Simulation summary

reaction in water in which peracetic acid oxidizes the Si–Si bond of Si(OH)<sub>3</sub>–Si(SiH<sub>3</sub>)<sub>3</sub> (a molecular model of silicon), 1 M etchant, +3 explicit H2O, multi-step oxidation
functional: ωB97M-V/C-PCM//B3LYP-D4
remark: this method missed its lab check
Gibbs energy barrier at 25 °C (largest rise from the reactants or any minimum reached first): 80.2 kJ/mol
log10 of the Eyring rate per bond in s⁻¹ (25 °C, 1 mol/L of etchant): -1.3

amorphous indium gallium zinc oxide with an atomic ratio of In:Ga:Zn = 1:4:1, Zn atom (neighbours O at 1.96, 1.99, 2.04 and 2.04 Å; nearest metal Ga at 2.66 Å; 2.51 Å from the defect) at interstitial H (charge +1; as a hydroxyl; nearest metals Ga at 2.3 Å, Ga at 2.4 Å, Zn at 2.5 Å, Zn at 2.6 Å and Ga at 3.1 Å)
functional: r2SCAN ΔSCF
remark: not checked against measurements; a learned potential made the glass; without the cell's charged background, about 0.2 eV higher per unit of positive charge
core-level Zn 2p binding-energy shift (relative to its element's mean in the defect-free film): 0.03 eV

sulfur vacancy with an added hydrogen atom near the interface of amorphous HfO<sub>2</sub> deposited on monolayer WS<sub>2</sub>, at a depth of 1.5 Å in single-layer WS<sub>2</sub> from interface 1
functional: r2SCAN+rVV10
remark: one site in one model; the passivant doesn't stay bonded at the defect; its depth differs with its charge; not checked against measurements
binding energy (positive if bound) relative to a free H atom (charge 0 before and after): 2.95 eV
binding energy (positive if bound) relative to a free H atom (charge -1 before and after): 2.66 eV
binding energy (positive if bound) relative to a free H atom (Fermi level at the VBM of monolayer WS2): 4.15 eV
binding energy (positive if bound) relative to a free H atom (Fermi level at mid-gap of monolayer WS2): 3.29 eV
binding energy (positive if bound) relative to a free H atom (Fermi level at the CBM of monolayer WS2): 2.66 eV

Ge DB backed by three O atoms near the Ge(110)/GeO<sub>2</sub> interface, depth in a-GeO<sub>2</sub> = 2.0 Å, relative to interface 2
functional: HSE
remark: one site in one model; one charge is only metastable; this method missed its lab check; includes rebonding
mass-weighted displacement ΔQ between the charge states (+1/0): 16.0 amu^½ Å

aqueous cleavage of the Hf-N bond of Hf(NH2)3-NHHf(NH2)3 (a cluster model of a nitrogen-rich nitride of Hf) by HF2⁻, 3 extra explicit H2O, [etchant] = 1 M, incoming ligand coordinates to the metal first
functional: ωB97M-V/SMD//B3LYP-D4
remark: this method missed its lab check; includes the metal's uptake of water; the metal may hold too few waters; forms with a further bridge, which can be much lower, were left out
electronic energy of the second transition state relative to the separated reactants (H transfer): -500.6 kJ/mol
electronic energy of the third transition state relative to the separated reactants (Hf-F forms): -498.2 kJ/mol

GaAs(110) with 1 ML OH atop surface Ga and 1 ML H atop surface As (one per site), band of the O-H stretch of OH bonded to Ga (5 modes per cell) at the reacting site before the step O-H* + MoO2Cl2 → O-MoO2Cl* + HCl, cell area 1.4 nm²
functional: rev-vdW-DF2
remark: not checked against measurements
infrared intensity (per cell, field normal to the surface): 44 km/mol

regular O atom near the interface of HfO<sub>2</sub> on Si(001), 0.0 Å into the Si from interface 1, the upper (001) face of Si against HfO2, total charge +1, reaction: H in a bond of the channel → H on the interface's O
functional: HSE06 + transition-state theory with a kT/h prefactor
remark: one path at one site in one model; an end point may not be fully relaxed; the products have a lower arrangement; not checked against measurements
log10 of the zero-point-corrected reverse rate per second (at 125 °C): 5.0
log10 of the zero-point-corrected reverse rate per second (at 400 °C): 8.5

diamond (C), Os<sub>C</sub>, -1 charge state, S = 1/2, near-C3v symmetry
functional: DD-PBE0 on HSE06 geometries
net spin on all the C atoms: 0.73 electrons
net spin on all the Os atoms: 0.27 electrons

BP (F-43m) with Si on 3.12% of the B sites (1.3×10²¹ cm⁻³), periodic array of neutral dopants, at the undoped r2SCAN lattice, no spin-orbit coupling
functional: r²SCAN
remark: the same calculation in HSE06 missed its lab check
calculated change in the band gap (undoped host with as many electrons in jellium): -0.010 eV
optical effective mass (undoped host with as many electrons in jellium): 0.413 m_e
unscreened plasma energy (undoped host with as many electrons in jellium): 2.11 eV

F adsorbed on the Si-terminated (112) surface of tetragonal WSi<sub>2</sub> with 12.1 preadsorbed O atoms per nm², surface cell area 1.24 nm²
functional: rev-vdW-DF2
remark: the surface itself rearranges; the layer rearranges into a higher form than its reference, and a lower one may exist; may include a further rebuilding of the surface
shortest bond from adsorbate F to surface Si: 1.58 Å

α-cristobalite SiO2(101) with 4.9 single silanols per nm², band of the bend of OH bonded to Si (mixed with the Si-O stretch of OH bonded to Si; motion of the slab's own bonds; the lower in wavenumber of 2 such; 4 modes per cell) at the reacting site before the step O-MoOCl3* + NH3 → O-MoOCl2(NH2)* + HCl (earlier: MoOCl4 binds at O-H and loses Cl as HCl), 1.6 nm² cell
functional: GGA-PBEsol
remark: such values missed their lab check in r2SCAN+rVV10
harmonic wavenumber (intensity-weighted mean): 876 cm-1

(Sr, Ge)-codoped AlN in the rocksalt structure (8.33% and 8.33% of cation sites, respectively), zero external stress, random alloy modelled by one Al<sub>40</sub>Sr<sub>4</sub>Ge<sub>4</sub>N<sub>48</sub> SQS
functional: r2SCAN+rVV10
volume per cation site: 18.25 Å³

amorphous Ga-Zn mixed oxide with a molar Ga-to-Zn ratio of 1:5, Zn atom (bonded to 4 O at 1.91 to 2.03 Å), quenched sample no. 7, free of defects
functional: LAK on r2SCAN geometries
remark: such values missed their lab check; a learned potential made the glass
quadrupole coupling C_Q of ⁶⁷Zn: -18.0 MHz

InGaZnO<sub>4</sub> (space group P2/m, monoclinic), W<sub>In</sub>–O<sub>i</sub> center, cation-ordered structure, In site coordinated by 6 O, average distance 2.19 Å, total magnetic moment 0 μB for q = +3 and 1 μB for q = +2, metastable configuration for q = +2
functional: HISS + one-dimensional multiphonon theory with HSE06 coupling
remark: one charge is never the lowest (negative U); such values missed their lab check badly, and real capture can be far faster
direct multiphonon capture cross-section at 300 K (electron capture at charge +3): 2.6e-14 cm²

wurtzite ZnO (space group P6<sub>3</sub>mc, hexagonal), Ir<sub>Zn</sub>, charge +1, spin 1, about Cs symmetry, nucleus: Zn with 4 O at 1.95 to 1.96 Å, 3.4 Å from the atom with the most spin, mean of 2 alike
functional: DD-PBE0 on HSE06 geometries
quadrupole coupling eQVzz/h of ⁶⁷Zn: 8.60 MHz
net spin on the atom (in its Voronoi cell): 0.011 electrons

4H-SiC (space group P6<sub>3</sub>mc, hexagonal), Cl<sub>C</sub>–Ti<sub>Si</sub> center, 4H polytype, charge 0, spin 1/2, on the quasi-cubic site of C and the quasi-cubic site of Si, about Cs symmetry, nucleus: Ti with 4 C at 1.96 to 2.39 Å, 1 Cl at 2.41 Å and 1 Si at 2.64 Å, part of the defect and with the most spin
functional: DD-PBE0 on HSE06 geometries
remark: transition-metal guests' couplings missed their lab check; the ground state is unsure; much of the isotropic part may be the PAW potential's error; the orbital term is left out, and may be large
isotropic ⁴⁷Ti hyperfine coupling a: 31.7 MHz

the aqueous oxidation of the Si-P bond of Si(OH)3-PH2 (a cluster model of phosphorus-doped silicon) by H2O2, 3 further explicit waters, etchant at 1 mol/L, multistep oxidation
functional: ωB97M-V/SMD//B3LYP-D4
remark: this method missed its lab check; in ωB97M-V/SMD it lies below a neighboring minimum, so is no barrier from that side
Gibbs energy of the first transition state relative to the separated reactants (Si-O forms and H transfer, 25 °C): 72.3 kJ/mol

aqueous cleavage of the Si-O bond of Si(OSiH3)2(SiH3)-OSiH3 (a cluster model of silicon's native oxide) by H3PO4, associative attack at 1 molar etchant, with 3 more water molecules included explicitly
functional: ωB97M-V/C-PCM//B3LYP-D4
remark: this method missed its lab check; the change with temperature is unreliable
log10 of the Eyring rate per bond in s⁻¹ (80 °C, 1 mol/L of etchant): -1.6
log10 of the Eyring rate per bond in s⁻¹ (160 °C, 1 mol/L of etchant): -1.2

ceria (CeO2) (space group Fm-3m), vacancy of O, net spin 0 μB at charge +2 and 1 μB at charge +1
functional: DD-r2SCAN
remark: such values missed their lab check
relaxation energy (charge +2, from the geometry of charge +1): 0.69 eV
Huang Rhys factor (charge +2, from the geometry of charge +1): 11
effective phonon energy (charge +2, along the +2/+1 configuration coordinate): 58 meV
effective phonon energy (charge +1, along the +2/+1 configuration coordinate): 46 meV
emission width at 0 K (hole capture at charge +1): 0.50 eV

Al<sub>3</sub>Sc (space group Pm-3m, cubic), freestanding (111) thin film (t = 0.71 nm), 3 atomic planes, ordered array of 3.5 O adatoms per nm² on the upper surface, at 300 K, current flow in the [10-1] direction
functional: r²SCAN
remark: not checked against measurements
ratio to the bulk's conductivity (at the same constant relaxation time): 0.282

interstitial H near the a-Al<sub>2</sub>O<sub>3</sub>/a-Si<sub>3</sub>N<sub>4</sub> interface, 4.6 Å from interface 1 in a-Al<sub>2</sub>O<sub>3</sub>, bonded to 1 O for q = +1 and to 1 Al for q = -1
functional: HSE
remark: one site in one model
net spin moment (charge state -1): 0.00 μB
length of the H atom's shortest bond, to Al (charge state -1): 1.574 Å
intrinsic atomic orbital (IAO) charge of the H atom (charge state -1): -0.25 e

zinc-blende CdTe (space group F-43m), Zr on Cd's site, net spin 0 μB at charge +2 and 1 μB at charge +1
functional: r²SCAN
remark: such values missed their lab check
relaxation energy (charge +2, from the geometry of charge +1): 0.21 eV
Huang Rhys factor (charge +2, from the geometry of charge +1): 15
effective phonon energy (charge +2, along the +2/+1 configuration coordinate): 13 meV
relaxation energy (charge +1, from the geometry of charge +2): 0.22 eV
Huang Rhys factor (charge +1, from the geometry of charge +2): 15
effective phonon energy (charge +1, along the +2/+1 configuration coordinate): 14 meV

NH<sub>2</sub>NH adsorbed on the Ru(10-15) surface with 1.8 preadsorbed acetylacetonate ligands per nm², 1.69 nm² cell, acac: acetylacetonate
functional: rev-vdW-DF2
remark: this method missed its lab check on clean surfaces; the clean surface's cell may differ in width
change in adsorption energy from the clean surface (positive if weaker): -0.12 eV

ligand-exchange intermediate for NbI<sub>5</sub>(g) + BCl<sub>3</sub>(g) → NbClI<sub>4</sub>(g) + BCl<sub>2</sub>I(g), 2S+1 = 1, both reactant-side and product-side bonds present
functional: ωB97X-D3(BJ)
Nb-I distance (bond that the reaction breaks): 2.85 Å
Nb-I Mayer bond order (bond that the reaction breaks): 0.77
B-Cl distance (bond that the reaction breaks): 1.91 Å
B-Cl Mayer bond order (bond that the reaction breaks): 0.85
Nb-Cl distance (bond that the reaction forms): 2.64 Å
Nb-Cl Mayer bond order (bond that the reaction forms): 0.54